DFT results

1. In2GeSiO7 (Cm, no. 8), point defect P_O (site 1 of 5), 1 of 21 replaced: PBEsol (remark: doubtful) calculated widest band gap in the vicinity of the Fermi level 0.530 eV
2. Sn8Sb4BrCl3 (R-3m): LDA alloy formation enthalpy from the R-3m parent compounds Sn2SbCl and Sn2SbBr 3.062 meV per atom